formula & symmetry & theory & calculated widest gap near the Fermi level [eV] & calculated gap between filled and empty levels [eV] \\
\hline
tetragonal C4Si3Ti & P-4m2 & TPSS & 1.044 & 1.044 \\